Relaxed structures from a DFT study of the etch step (*Si)2(*SiCl)Si• + PF5(g) → (*Si)2(*SiCl)SiF + PF4(g) (the dangling bond taking F from PF5) on Si(100)-(2×1), with one Cl on each dimer atom

They can include metastable forms, forms that only their symmetry keeps from distorting, and reference structures, such as a clean host or a free molecule. Many lattices were held, and may come from another functional. Learned potentials proposed many of the starting structures, and made any amorphous part.

A slab (7 Cl, 5 F, 16 H, 1 P and 56 Si atoms, net moment 1 μB), relaxed in r2SCAN+rVV10 with the first 32 atoms held:
85
Lattice="10.8715 0 0 0 10.8715 0 0 0 27.5" pbc="T T F"
H 0.805 0.805 6.004
H 6.24 0.804 6
H 1.913 1.913 6.004
H 7.35 1.914 6
H 3.523 3.523 6.004
H 8.958 3.522 6
H 4.63 4.63 6.004
H 10.068 4.632 6
H 0.804 6.24 6
H 6.241 6.241 6.004
H 1.914 7.35 6
H 7.348 7.348 6.004
H 3.522 8.958 6
H 8.959 8.959 6.004
H 4.632 10.068 6
H 10.066 10.066 6.004
Si 0 0 6.927
Si 5.436 0 6.927
Si 2.718 2.718 6.927
Si 8.154 2.718 6.927
Si 0 5.436 6.927
Si 5.436 5.436 6.927
Si 2.718 8.154 6.927
Si 8.154 8.154 6.927
Si 4.077 1.359 8.286
Si 9.513 1.359 8.286
Si 1.359 4.077 8.286
Si 6.795 4.077 8.286
Si 4.077 6.795 8.286
Si 9.513 6.795 8.286
Si 1.359 9.513 8.286
Si 6.795 9.513 8.286
Si 8.13 0.023 9.641
Si 5.455 2.698 9.643
Si 10.851 2.738 9.64
Si 8.179 5.413 9.639
Si 2.696 5.457 9.641
Si 0.02 8.133 9.641
Si 5.415 8.174 9.64
Si 2.742 10.847 9.64
Si 1.359 1.353 10.914
Si 4.074 4.078 10.923
Si 6.799 6.794 10.914
Si 9.51 9.513 10.92
Si 6.793 1.359 11.076
Si 9.513 4.073 11.073
Si 1.359 6.795 11.072
Si 4.08 9.511 11.074
Si 10.869 0.001 12.238
Si 2.714 2.714 12.237
Si 5.436 5.44 12.236
Si 8.15 8.155 12.24
Si 5.435 -0.001 12.474
Si 8.153 2.718 12.471
Si 10.87 5.436 12.466
Si 2.717 8.154 12.468
Si 9.576 1.292 13.722
Si 4.006 1.423 13.719
Si 1.421 4.012 13.713
Si 6.728 4.145 13.714
Si 4.141 6.731 13.716
Si 9.445 6.858 13.715
Si 6.86 9.447 13.726
Si 1.292 9.578 13.716
Si 2.21 0.502 14.93
Si 0.503 2.217 14.927
Si 4.928 3.225 14.922
Si 3.236 4.915 14.875
Si 7.648 5.938 14.926
Si 5.937 7.646 14.931
Si 10.371 8.65 14.925
Si 8.663 10.363 14.935
Cl 5.459 2.704 16.847
Cl 2.704 0.003 16.865
Cl 0.023 2.74 16.864
Cl 8.136 5.436 16.864
Cl 0.008 8.126 16.852
Cl 5.438 8.109 16.875
Cl 8.181 10.851 16.876
F 2.689 6.311 17.714
F 2.726 4.2 18.366
P 2.649 5.549 19.107
F 1.28 6.191 19.407
F 3.946 6.264 19.53
F 2.603 4.793 20.492

A slab (7 Cl, 5 F, 16 H, 1 P and 56 Si atoms, net moment 1 μB), relaxed in r2SCAN+rVV10 with the first 32 atoms held:
85
Lattice="10.8715 0 0 0 10.8715 0 0 0 27.5" pbc="T T F"
H 0.805 0.805 6.004
H 6.24 0.804 6
H 1.913 1.913 6.004
H 7.35 1.914 6
H 3.523 3.523 6.004
H 8.958 3.522 6
H 4.63 4.63 6.004
H 10.068 4.632 6
H 0.804 6.24 6
H 6.241 6.241 6.004
H 1.914 7.35 6
H 7.348 7.348 6.004
H 3.522 8.958 6
H 8.959 8.959 6.004
H 4.632 10.068 6
H 10.066 10.066 6.004
Si 0 0 6.927
Si 5.436 0 6.927
Si 2.718 2.718 6.927
Si 8.154 2.718 6.927
Si 0 5.436 6.927
Si 5.436 5.436 6.927
Si 2.718 8.154 6.927
Si 8.154 8.154 6.927
Si 4.077 1.359 8.286
Si 9.513 1.359 8.286
Si 1.359 4.077 8.286
Si 6.795 4.077 8.286
Si 4.077 6.795 8.286
Si 9.513 6.795 8.286
Si 1.359 9.513 8.286
Si 6.795 9.513 8.286
Si 8.131 0.022 9.641
Si 5.46 2.694 9.64
Si 10.85 2.74 9.641
Si 8.175 5.414 9.641
Si 2.696 5.458 9.64
Si 0.02 8.133 9.641
Si 5.414 8.176 9.64
Si 2.74 10.851 9.641
Si 1.359 1.359 10.919
Si 4.078 4.075 10.914
Si 6.794 6.795 10.918
Si 9.51 9.513 10.921
Si 6.796 1.357 11.077
Si 9.51 4.074 11.073
Si 1.357 6.796 11.071
Si 4.08 9.516 11.072
Si 0 0.001 12.24
Si 2.723 2.717 12.237
Si 5.438 5.43 12.234
Si 8.15 8.154 12.241
Si 8.156 2.713 12.474
Si 10.867 5.436 12.463
Si 2.718 8.158 12.461
Si 5.439 10.87 12.476
Si 9.579 1.289 13.728
Si 4.013 1.424 13.722
Si 1.419 4.011 13.707
Si 6.73 4.14 13.718
Si 4.143 6.734 13.703
Si 9.444 6.858 13.715
Si 6.863 9.445 13.731
Si 1.295 9.579 13.716
Si 2.213 0.505 14.932
Si 0.506 2.219 14.93
Si 4.933 3.223 14.932
Si 3.224 4.931 14.898
Si 7.65 5.936 14.933
Si 5.934 7.641 14.93
Si 10.38 8.643 14.93
Si 8.668 10.358 14.943
F 2.821 5.344 16.406
Cl 0.043 8.096 16.841
Cl 2.704 0.012 16.867
Cl 0.038 2.765 16.856
Cl 5.413 2.754 16.875
Cl 8.142 5.443 16.865
Cl 5.394 8.094 16.862
Cl 8.177 10.854 16.877
F 2.716 3.756 18.788
F 1.119 5.415 18.994
F 4.307 5.399 19.133
P 2.707 5.248 19.208
F 2.639 5.176 20.753

A slab (7 Cl, 5 F, 16 H, 1 P and 56 Si atoms, net moment 1 μB), relaxed in r2SCAN+rVV10 with the first 32 atoms held:
85
Lattice="10.8715 0 0 0 10.8715 0 0 0 27.5" pbc="T T F"
H 0.805 0.805 6.004
H 6.24 0.804 6
H 1.913 1.913 6.004
H 7.35 1.914 6
H 3.523 3.523 6.004
H 8.958 3.522 6
H 4.63 4.63 6.004
H 10.068 4.632 6
H 0.804 6.24 6
H 6.241 6.241 6.004
H 1.914 7.35 6
H 7.348 7.348 6.004
H 3.522 8.958 6
H 8.959 8.959 6.004
H 4.632 10.068 6
H 10.066 10.066 6.004
Si 0 0 6.927
Si 5.436 0 6.927
Si 2.718 2.718 6.927
Si 8.154 2.718 6.927
Si 0 5.436 6.927
Si 5.436 5.436 6.927
Si 2.718 8.154 6.927
Si 8.154 8.154 6.927
Si 4.077 1.359 8.286
Si 9.513 1.359 8.286
Si 1.359 4.077 8.286
Si 6.795 4.077 8.286
Si 4.077 6.795 8.286
Si 9.513 6.795 8.286
Si 1.359 9.513 8.286
Si 6.795 9.513 8.286
Si 8.13 0.023 9.641
Si 5.454 2.698 9.643
Si 10.851 2.738 9.639
Si 8.179 5.413 9.64
Si 2.695 5.458 9.641
Si 0.02 8.133 9.641
Si 5.415 8.175 9.639
Si 2.742 10.847 9.64
Si 1.359 1.356 10.914
Si 4.073 4.079 10.922
Si 6.798 6.796 10.914
Si 9.509 9.514 10.92
Si 6.792 1.359 11.076
Si 9.514 4.074 11.073
Si 1.358 6.796 11.073
Si 4.08 9.512 11.074
Si 10.87 0.003 12.237
Si 2.713 2.718 12.238
Si 5.435 5.44 12.235
Si 8.148 8.158 12.239
Si 5.435 0 12.475
Si 8.152 2.719 12.47
Si 0 5.436 12.468
Si 2.718 8.155 12.467
Si 9.576 1.293 13.719
Si 4.006 1.427 13.717
Si 1.425 4.017 13.72
Si 6.727 4.147 13.712
Si 4.139 6.73 13.717
Si 9.444 6.861 13.712
Si 6.859 9.448 13.73
Si 1.294 9.581 13.714
Si 2.211 0.506 14.93
Si 0.502 2.218 14.923
Si 4.93 3.226 14.925
Si 3.235 4.923 14.894
Si 7.651 5.939 14.926
Si 5.935 7.645 14.933
Si 10.374 8.652 14.92
Si 8.665 10.364 14.935
Cl 5.485 2.678 16.833
Cl 0.022 8.127 16.842
Cl 2.701 0.02 16.868
Cl 0.007 2.722 16.863
Cl 8.16 5.431 16.855
Cl 5.415 8.103 16.872
Cl 8.192 10.851 16.878
F 2.54 6.157 18.09
F 2.775 3.971 18.275
F 0.555 5.427 18.725
P 2.004 5.038 19.08
F 1.466 3.915 20.052
F 2.704 5.74 20.258

A slab (7 Cl, 5 F, 16 H, 1 P and 56 Si atoms, net moment 1 μB), relaxed in r2SCAN+rVV10 with the first 32 atoms held:
85
Lattice="10.8715 0 0 0 10.8715 0 0 0 27.5" pbc="T T F"
H 0.805 0.805 6.004
H 6.24 0.804 6
H 1.913 1.913 6.004
H 7.35 1.914 6
H 3.523 3.523 6.004
H 8.958 3.522 6
H 4.63 4.63 6.004
H 10.068 4.632 6
H 0.804 6.24 6
H 6.241 6.241 6.004
H 1.914 7.35 6
H 7.348 7.348 6.004
H 3.522 8.958 6
H 8.959 8.959 6.004
H 4.632 10.068 6
H 10.066 10.066 6.004
Si 0 0 6.927
Si 5.436 0 6.927
Si 2.718 2.718 6.927
Si 8.154 2.718 6.927
Si 0 5.436 6.927
Si 5.436 5.436 6.927
Si 2.718 8.154 6.927
Si 8.154 8.154 6.927
Si 4.077 1.359 8.286
Si 9.513 1.359 8.286
Si 1.359 4.077 8.286
Si 6.795 4.077 8.286
Si 4.077 6.795 8.286
Si 9.513 6.795 8.286
Si 1.359 9.513 8.286
Si 6.795 9.513 8.286
Si 8.13 0.023 9.641
Si 5.454 2.699 9.643
Si 10.85 2.739 9.64
Si 8.178 5.413 9.639
Si 2.696 5.457 9.641
Si 0.02 8.133 9.641
Si 5.416 8.174 9.64
Si 2.741 10.847 9.639
Si 1.358 1.355 10.914
Si 4.073 4.078 10.924
Si 6.799 6.795 10.915
Si 9.509 9.513 10.918
Si 6.792 1.361 11.075
Si 9.512 4.075 11.074
Si 1.357 6.794 11.072
Si 4.08 9.513 11.073
Si 10.868 0.002 12.235
Si 2.712 2.716 12.239
Si 5.437 5.438 12.237
Si 8.15 8.156 12.24
Si 5.434 0.002 12.473
Si 8.15 2.721 12.472
Si 10.869 5.437 12.469
Si 2.717 8.154 12.464
Si 9.575 1.294 13.717
Si 4.007 1.427 13.719
Si 1.419 4.014 13.718
Si 6.725 4.147 13.721
Si 4.14 6.732 13.713
Si 9.443 6.861 13.718
Si 6.857 9.448 13.724
Si 1.293 9.58 13.71
Si 2.211 0.502 14.926
Si 0.501 2.213 14.926
Si 4.925 3.227 14.931
Si 3.232 4.922 14.882
Si 7.647 5.942 14.933
Si 5.933 7.649 14.93
Si 10.369 8.66 14.92
Si 8.658 10.368 14.929
Cl 2.699 0.005 16.864
Cl 0.019 2.706 16.869
Cl 5.448 2.691 16.85
Cl 8.149 5.446 16.866
Cl 5.412 8.122 16.866
Cl 0.001 8.173 16.86
Cl 8.175 10.859 16.868
F 1.533 5.488 17.866
F 3.721 5.38 18.153
P 2.466 5.67 19.081
F 3.039 7.06 19.416
F 2.834 4.455 19.952
F 1.213 5.959 19.999

A slab (7 Cl, 5 F, 16 H, 1 P and 56 Si atoms, net moment 1 μB), relaxed in r2SCAN+rVV10 with the first 32 atoms held:
85
Lattice="10.8715 0 0 0 10.8715 0 0 0 27.5" pbc="T T F"
H 0.805 0.805 6.004
H 6.24 0.804 6
H 1.913 1.913 6.004
H 7.35 1.914 6
H 3.523 3.523 6.004
H 8.958 3.522 6
H 4.63 4.63 6.004
H 10.068 4.632 6
H 0.804 6.24 6
H 6.241 6.241 6.004
H 1.914 7.35 6
H 7.348 7.348 6.004
H 3.522 8.958 6
H 8.959 8.959 6.004
H 4.632 10.068 6
H 10.066 10.066 6.004
Si 0 0 6.927
Si 5.436 0 6.927
Si 2.718 2.718 6.927
Si 8.154 2.718 6.927
Si 0 5.436 6.927
Si 5.436 5.436 6.927
Si 2.718 8.154 6.927
Si 8.154 8.154 6.927
Si 4.077 1.359 8.286
Si 9.513 1.359 8.286
Si 1.359 4.077 8.286
Si 6.795 4.077 8.286
Si 4.077 6.795 8.286
Si 9.513 6.795 8.286
Si 1.359 9.513 8.286
Si 6.795 9.513 8.286
Si 8.13 0.024 9.642
Si 5.454 2.699 9.643
Si 10.85 2.739 9.64
Si 8.177 5.413 9.64
Si 2.695 5.458 9.641
Si 0.02 8.133 9.64
Si 5.416 8.175 9.64
Si 2.741 10.848 9.639
Si 1.358 1.355 10.915
Si 4.073 4.078 10.924
Si 6.798 6.795 10.916
Si 9.51 9.513 10.917
Si 6.792 1.362 11.075
Si 9.511 4.074 11.074
Si 1.356 6.795 11.072
Si 4.08 9.513 11.073
Si 10.868 0.001 12.235
Si 2.713 2.716 12.239
Si 5.435 5.438 12.24
Si 8.151 8.156 12.238
Si 5.434 0.003 12.473
Si 8.149 2.722 12.473
Si 10.866 5.438 12.468
Si 2.715 8.156 12.463
Si 9.574 1.293 13.717
Si 4.006 1.426 13.721
Si 1.417 4.014 13.717
Si 6.724 4.147 13.725
Si 4.139 6.737 13.716
Si 9.439 6.859 13.718
Si 6.861 9.451 13.72
Si 1.291 9.579 13.712
Si 2.208 0.502 14.926
Si 0.501 2.214 14.924
Si 4.924 3.225 14.935
Si 3.233 4.922 14.875
Si 7.641 5.945 14.936
Si 5.933 7.659 14.929
Si 10.369 8.654 14.921
Si 8.661 10.367 14.932
Cl 2.69 0.008 16.867
Cl 0.019 2.709 16.867
Cl 5.428 2.698 16.863
Cl 8.13 5.445 16.871
Cl 0.006 8.139 16.854
Cl 5.417 8.164 16.857
Cl 8.176 10.866 16.869
F 1.708 5.386 17.842
F 3.885 5.541 18.175
P 2.601 5.445 19.101
F 3.154 4.152 19.728
F 2.948 6.81 19.725
F 1.315 5.345 20.013

A slab (7 Cl, 5 F, 16 H, 1 P and 56 Si atoms, net moment 1 μB), relaxed in r2SCAN+rVV10 with the first 32 atoms held:
85
Lattice="10.8715 0 0 0 10.8715 0 0 0 27.5" pbc="T T F"
H 0.805 0.805 6.004
H 6.24 0.804 6
H 1.913 1.913 6.004
H 7.35 1.914 6
H 3.523 3.523 6.004
H 8.958 3.522 6
H 4.63 4.63 6.004
H 10.068 4.632 6
H 0.804 6.24 6
H 6.241 6.241 6.004
H 1.914 7.35 6
H 7.348 7.348 6.004
H 3.522 8.958 6
H 8.959 8.959 6.004
H 4.632 10.068 6
H 10.066 10.066 6.004
Si 0 0 6.927
Si 5.436 0 6.927
Si 2.718 2.718 6.927
Si 8.154 2.718 6.927
Si 0 5.436 6.927
Si 5.436 5.436 6.927
Si 2.718 8.154 6.927
Si 8.154 8.154 6.927
Si 4.077 1.359 8.286
Si 9.513 1.359 8.286
Si 1.359 4.077 8.286
Si 6.795 4.077 8.286
Si 4.077 6.795 8.286
Si 9.513 6.795 8.286
Si 1.359 9.513 8.286
Si 6.795 9.513 8.286
Si 8.13 0.024 9.641
Si 5.455 2.699 9.643
Si 10.85 2.739 9.64
Si 8.178 5.413 9.639
Si 2.696 5.458 9.641
Si 0.02 8.134 9.641
Si 5.415 8.175 9.64
Si 2.741 10.847 9.639
Si 1.359 1.355 10.913
Si 4.075 4.08 10.923
Si 6.798 6.796 10.914
Si 9.511 9.516 10.918
Si 6.792 1.361 11.075
Si 9.512 4.074 11.073
Si 1.358 6.797 11.072
Si 4.079 9.512 11.074
Si 10.869 0.005 12.237
Si 2.715 2.717 12.236
Si 5.436 5.443 12.238
Si 8.151 8.157 12.236
Si 5.433 0.003 12.473
Si 8.15 2.721 12.472
Si 10.869 5.438 12.465
Si 2.716 8.156 12.467
Si 9.575 1.297 13.721
Si 4.006 1.428 13.72
Si 1.421 4.015 13.71
Si 6.725 4.148 13.718
Si 4.136 6.732 13.718
Si 9.443 6.86 13.713
Si 6.859 9.45 13.721
Si 1.293 9.583 13.714
Si 2.207 0.509 14.929
Si 0.502 2.224 14.925
Si 4.924 3.231 14.927
Si 3.229 4.92 14.884
Si 7.647 5.942 14.929
Si 5.936 7.65 14.924
Si 10.369 8.656 14.917
Si 8.661 10.367 14.93
Cl 2.694 0.014 16.867
Cl 5.452 2.712 16.851
Cl 0.039 2.758 16.861
Cl 8.138 5.455 16.868
Cl 5.439 8.136 16.866
Cl 10.868 8.142 16.851
Cl 8.183 10.855 16.871
F 2.651 6.243 17.779
F 2.753 8.196 18.812
P 2.683 6.733 19.289
F 3.978 5.929 19.515
F 1.309 6.076 19.525
F 2.716 7.216 20.793
